First-principles data

Formula & Symmetry & System & Functional & Remark & Result \\
\hline
gaseous MoO2H2 & - & - & PBE0-D3(BJ) & - & dipole moment 2.28 D; HOMO energy -9.55 eV; theoretical HOMO-LUMO gap 5.86 eV; zero-point energy 52.9 kJ/mol; standard entropy at 298 K 274 J/(mol K); harmonic wavenumber of the strongest infrared band 1922 cm-1 \\
underdense amorphous InGaZnO4 of density 5.24 g/cm³ & - & Ga atom (neighbours O at 1.78 and 1.91 Å; H at 1.71 Å; nearest metal Ga at 2.96 Å; 1.69 Å from the defect) with the most spin in its sphere at an O vacancy holding one H (charge 0; as H on metal; the missing O was bonded to 2 Ga and 1 Zn; nearest metals Ga at 1.7 Å, Ga at 1.8 Å, Zn at 3.1 Å, Zn at 3.4 Å and In at 3.8 Å) & DFT-r2SCAN & a learned potential made the glass; this form is never the stable one in HSE06 & net s spin on the atom (in its PAW sphere) 0.099 electrons; net p spin on the atom (in its PAW sphere) 0.111 electrons; net d spin on the atom (in its PAW sphere) 0.007 electrons \\
the aqueous cleavage of the Ga-O bond of [Ga(OH)3-OSi(OH)3]⁻ (a cluster model of a silicate of Ga) by HF2⁻ & - & 3 further explicit waters, etchant at 1 mol/L, a path on which the metal first binds the new group & ωB97M-V/C-PCM//B3LYP-D4 & this method missed its lab check; continuum solvation is poor at so high a charge; includes the metal's uptake of water; the metal may hold too few waters; forms with a further bridge, which can be much lower, were left out & Gibbs energy of the reactant complex relative to the separated reactants (25 °C) 4.1 kJ/mol; Gibbs energy of the first transition state relative to the separated reactants (Ga-F forms and H transfer, 25 °C) 19.3 kJ/mol; Gibbs energy of the first intermediate relative to the separated reactants (with the bond whole and a new group other than water on the metal, 25 °C) -13.7 kJ/mol; Gibbs energy of the second transition state relative to the separated reactants (Ga-F forms, 25 °C) 1.9 kJ/mol; Gibbs energy of the second intermediate relative to the separated reactants (with the bond whole and a new group other than water on the metal, 25 °C) -7.3 kJ/mol; Gibbs energy of the third transition state relative to the separated reactants (Ga-O breaks, 25 °C) 29.2 kJ/mol \\
180° wall with an (010) wall plane in the polar o-phase (Pca2_1) of Hf0.911Si0.089O2 & - & tetragonal order parameter reversed, polar layers in phase, local symmetry Pbca, one randomly generated arrangement with 168 sites & r2SCAN+rVV10 & - & mean bond length of Hf (inside a domain) 2.146 Å; mean bond length of Si (inside a domain) 1.745 Å; mean bond length of Hf (at the wall) 2.146 Å \\
SiF3(NH3) → SiF3 + NH3 (gas phase) & - & - & CCSD(T)//ωB97X-D3(BJ) & not checked against measurements & bond dissociation energy at 0 K 0.39 eV \\
HF-assisted Si-Ge hydrolysis step in aqueous etching of SiGe (modeled by the Si(GeH3)(OH)2-GeH3 cluster) & - & explicit solvation by 3 extra waters, 1 molar etchant, direct channel, not via an adduct & PBE0-D3(BJ)/SMD//B3LYP-D4 & this method missed its lab check; the change with temperature is unreliable; ωB97M-V's barriers for Ge and SiGe are far above those from measured etch rates & log10 of the Eyring rate per bond in s⁻¹ (80 °C, 1 mol/L of etchant) -0.9 \\
SiF4(ads) on Si-precovered Ir(211) with an Si areal density of 16.4 × 10^14 cm⁻² & - & simulation cell of 1.09 nm² in the surface plane & rev-vdW-DF2 & the surface itself rearranges; the layer rearranges into a lower form than its reference; the layer is metastable & longest F-Si bond length within the adsorbate 1.58 Å \\
m-HfO2 & - & P incorporated on the O sublattice, O site with CN = 3, charge q = +5, P off-site after optimization, akin to a close interstitial–vacancy pair, carrier scattering excluded, defect conc. 1E20/cm³ & PBEsol (partly with r2SCAN force constants) + T-matrix and Boltzmann transport & the same calculation in r2SCAN missed its lab check on dopants that give free carriers; the host's anharmonic force constants fit less well than usual & mean phonon-defect scattering rate from the mass change alone (1.5 THz) 0.0098 ns⁻¹; mean phonon-defect scattering rate from the mass change alone (2 THz) 0.031 ns⁻¹; mean phonon-defect scattering rate from the mass change alone (3 THz) 0.27 ns⁻¹; mean phonon-defect scattering rate from the mass change alone (4 THz) 2.7 ns⁻¹; mean phonon-defect scattering rate from the mass change alone (6 THz) 15 ns⁻¹; mean phonon-defect scattering rate from the mass change alone (8 THz) 28 ns⁻¹ \\
gas-phase dissociative electron attachment e⁻ + ZnMe(O2CH) → Zn(O2CH)⁻ (rearranged) + CH3 & - & - & r2SCAN-D4//ωB97X-D3(BJ) & not checked against measurements & thermochemical threshold energy at 0 K 1.07 eV \\
aqueous [Fe(C3H5O3)(H2O)4]²⁺ & - & octahedral, sextet, ligand bound by 1 alcohol O and 1 carboxyl O, protonated at carboxyl O; ligand, in any protonation state: L-lactate & ωB97M-V/SMD//B3LYP-D4 with no outer waters & - & Wiberg bond order from Fe to the ligand's alcohol O 0.70; Wiberg bond order from Fe to the ligand's carboxyl O 0.20; lowest Wiberg bond order from Fe to water 0.19; highest Wiberg bond order from Fe to water 0.22 \\
gaseous MoCpH & - & name: (cyclopentadienyl)hydridomolybdenum & PBE0-D3(BJ)//ωB97X-D3(BJ) & a ground state's spin is unsure & electronic energy of the quintet relative to the triplet 0.08 eV \\
hexagonal aluminum nitride (AlN) & #186 & wurtzite phase, under pure shear stress on the (10-10) plane in the [-12-10] direction & DFT-r2SCAN & - & volume change (at 1.4% shear strain) 0.0 %; volume change (at 3.5% shear strain) 0.0 %; volume change (at 7% shear strain) -0.1 %; volume change (at 10.5% shear strain) -0.3 %; volume change (at 14% shear strain) -0.7 %; volume change (at 17.5% shear strain) -1.2 % \\
gas-phase reaction BCl2(NMe2) → BCl2 + NMe2 & - & - & CCSD(T)//PBE0-D3(BJ) & not checked against measurements & bond dissociation enthalpy at 298 K 524.2 kJ/mol \\
the reaction CHOH* → COH* + H* on Mo(321) & - & - & RPBE//rev-vdW-DF2 & not checked against measurements & reaction energy (each species adsorbed separately) -0.74 eV \\
threefold-coordinated Si atom bonded to two Si and one O near the interface in HfO2 on Si(001) with a nitrided SiO2 interlayer & - & 0.4 Å into the Si from interface 4, the lower (001) face of Si against SiO2, Fermi level at the VBM of Si, against H2 molecules & DFT-r2SCAN & one site in one model; not checked against measurements & formation energy from the H-passivated site (charge +1) 1.36 eV; formation energy from the H-passivated site (charge 0) 1.33 eV; formation energy from the H-passivated site (charge -1) 2.17 eV \\
the gas-phase dissociation AlFBr2 → AlBr2 + F & - & - & B2GP-PLYP-D3(BJ)//ωB97X-D3(BJ) & not checked against measurements & bond dissociation energy at 0 K 6.47 eV \\